{"compound": "trigonal Hf3S5Te", "space_group": "P31m, no. 157", "method": "DD-RSH-CAM", "calculated maximum gap around the Fermi energy [eV]": 1.562, "calculated energy gap between occupied and unoccupied states [eV]": 1.562}
{"compound": "tetragonal B5N4P", "space_group": "I-4m2, no. 119", "system": "carbon atom occupying a nitrogen lattice site (C_N) (site 2 of 2), 12.5% C-doped", "method": "HSE", "calculated maximum gap around the Fermi energy [eV]": 0.351, "calculated energy gap between occupied and unoccupied states [eV]": 0.000}